Q: What does HSE06+D3(BJ) give for a neutral S-on-Mo antisite defect in Mo2 S8 Sn1 W1 [P-6m2] (48-atom supercell, elemental reference states) (remark: doubtful: it includes the strain energy of another functional's geometry)?
A: The ΔEf is 6.6 eV.

Task: estimate the r2SCAN result for a neutral vacant Mo site in C1 Mo1 N4 Nb4 [P3m1] (40-atom supercell, elemental reference states).
Answer: ΔEf 5.0 eV

Task: estimate the HSE06 result for a neutral S vacancy (site 2 of 4) in In3Ga3S8 [Imm2] (28-atom cell, from the pure elements) (remark: doubtful: it includes the strain energy of another functional's geometry).
Answer: ΔEf 1.2 eV

Task: estimate the r2SCAN result for a neutral Ni-on-Au antisite defect in Au1 Ni3 O1 [Pm-3m] (35-atom supercell, elemental reference states).
Answer: ΔEf 0.7 eV

Task: estimate the rVV10 result for a neutral Mo vacancy in VMo2NbSe8 [P-6m2] (36-atom cell, from the pure elements).
Answer: ΔEf 4.6 eV

Q: What does PBEsol give for a neutral vacant In site in Ca1 In2 Pd4 Sr1 [P-6m2] (32-atom supercell, elemental reference states)?
A: The ΔEf is 2.5 eV.

Q: What does MS-B86bl give for a neutral vacant Ba site (site 2 of 2) in Ba3 O9 Sn1 Ti2 [P-3m1] (30-atom supercell, elemental reference states) (remark: doubtful: it includes the strain energy of another functional's geometry)?
A: The ΔEf is 8.6 eV.

Q: What does r2SCAN give for a neutral vacant P site in ordered InP0.25As0.75 [R-3m] (32-atom supercell, elemental reference states)?
A: The ΔEf is 0.3 eV.

Task: estimate the r2SCAN+rVV10 result for a neutral vacant Tl site (6-fold site) in Fr2 I5 Tl3 [C2/m] (30-atom supercell, elemental reference states).
Answer: ΔEf 2.2 eV

Task: estimate the MACE-MPA-0 (machine-learned potential) result for a neutral In-on-P antisite defect (site 1 of 4) in ordered In0.25Al0.75P [Pm] (32-atom supercell, elemental reference states).
Answer: ΔEf 2.6 eV

Task: estimate the PET-OMat-S+D3(BJ) (machine-learned potential) result for a neutral vacant In site (next to 1 In and 3 Se) in ordered InSe0.5S0.5 [P-3m1] (32-atom supercell, elemental reference states).
Answer: ΔEf 2.7 eV

Q: What does HSE06 give for a neutral Zn-on-Sc antisite defect in Ca3 S8 Sc3 Zn1 [R-3m] (60-atom supercell, elemental reference states) (remark: doubtful: it includes the strain energy of another functional's geometry)?
A: The ΔEf is 3.1 eV.

Task: estimate the PET-OMat-S (machine-learned potential) result for a neutral Ba vacancy in BaZnCl4 [Pbcn] (24-atom cell, from the pure elements).
Answer: ΔEf 9.9 eV

Q: What does BEEF-vdW give for a neutral Fe vacancy in Mg2FePd9 [P4/mmm] (48-atom cell, from the pure elements) (remark: doubtful: it includes the strain energy of another functional's geometry)?
A: The ΔEf is 1.3 eV.

Q: What does PBEsol give for a neutral Rh vacancy in TiRhCoIn [I-4m2] (32-atom cell, from the pure elements)?
A: The ΔEf is 1.1 eV.

Q: What does HSE06 give for a neutral Ti-on-Mo antisite defect in Bi1 Mo1 Ti2 [P4/mmm] (32-atom supercell, elemental reference states) (remark: doubtful: it includes the strain energy of another functional's geometry)?
A: The ΔEf is 0.0 eV.

Q: What does rVV10 give for a neutral Cl-on-Pd antisite defect in Cl2 Pd1 Se6 [P21/c] (36-atom supercell, elemental reference states)?
A: The ΔEf is 1.5 eV.

Task: estimate the r2SCAN result for a neutral Pt-on-Sb antisite defect (site 2 of 3) in Ni3 Pt1 Sb4 Sr2 [P-4m2] (30-atom supercell, elemental reference states).
Answer: ΔEf 0.3 eV

Task: estimate the PBEsol result for a neutral vacant Pd site in Ag1 Au2 Cu2 Pd2 [C2/m] (28-atom supercell, elemental reference states).
Answer: ΔEf 1.2 eV

Task: estimate the LDA result for a neutral Al-on-Cu antisite defect (7-fold site) in Al2 Cu9 Sc1 [C2/m] (36-atom supercell, elemental reference states) (remark: doubtful: it includes the strain energy of another functional's geometry).
Answer: ΔEf -0.8 eV

Task: estimate the r2SCAN result for a neutral interstitial O atom in I10 Ru1 Y6 [P-1] (34-atom supercell, elemental reference states) (remark: doubtful: the cells may be in different spin or electronic states, so their differences needn't come from the stated change).
Answer: ΔEf -5.3 eV

Q: What does SevenNet-0 (machine-learned potential) give for a neutral Al-on-Ni antisite defect in Al6 Cu1 Ni2 Pt3 [Cmmm] (24-atom supercell, elemental reference states)?
A: The ΔEf is 1.3 eV.

Q: What does r2SCAN+rVV10 give for a neutral vacant Pt site (site 1 of 4) in Fe2 Pt9 Zn1 [P4/mmm] (48-atom supercell, elemental reference states) (remark: doubtful: it includes the strain energy of another functional's geometry)?
A: The ΔEf is 1.6 eV.

Q: What does PET-OMAD-S (machine-learned potential) give for a neutral Ge-on-Hf antisite defect in Ge1 Hf1 Na2 Se4 [P2/m] (32-atom supercell, elemental reference states)?
A: The ΔEf is 3.5 eV.

Q: What does PET-OMat-S (machine-learned potential) give for a neutral Mo-on-Nb antisite defect (site 2 of 2) in Mo1 Nb2 S8 Zr1 [P3m1] (36-atom supercell, elemental reference states) (remark: doubtful: it includes the strain energy of another functional's geometry)?
A: The ΔEf is 0.5 eV.

Task: estimate the PET-MAD-S 1.6+D3(BJ) (machine-learned potential) result for a neutral Ga-on-In antisite defect in Al3 Ga1 In2 Sb6 [Pmm2] (48-atom supercell, elemental reference states).
Answer: ΔEf 0.0 eV

Task: estimate the r2SCAN result for a neutral vacant Co site in Co1 Rh1 Si2 Sr1 [I-4m2] (25-atom supercell, elemental reference states).
Answer: ΔEf 1.6 eV

Task: estimate the r2SCAN+SOC result for a neutral Ga-on-Cu antisite defect in Cu1 Ga2 In1 O4 [C2/m] (32-atom supercell, elemental reference states) (remark: doubtful: it includes the strain energy of another functional's geometry).
Answer: ΔEf -0.7 eV

Task: estimate the r2SCAN+rVV10 result for a neutral vacant Co site (site 2 of 8) in Co12 Nb1 Ta1 W2 [Pmm2] (32-atom supercell, elemental reference states).
Answer: ΔEf 2.0 eV

Q: What does PBEsol give for a neutral vacant Sb site (site 1 of 3) in ordered AlP0.4Sb0.6 [R3m] (70-atom supercell, elemental reference states) (remark: doubtful)?
A: The ΔEf is 2.6 eV.

Task: estimate the r2SCAN result for a neutral vacant Ba site (site 1 of 2) in Ba3 La1 O9 Sn2 [P-3m1] (30-atom supercell, elemental reference states).
Answer: ΔEf 10.1 eV

Q: What does r2SCAN+rVV10 give for a neutral vacant O site (next to 3 Ga and 1 Mg) in Ga4 Mg1 O8 Zn1 [C2/m] (28-atom supercell, elemental reference states)?
A: The ΔEf is 5.6 eV.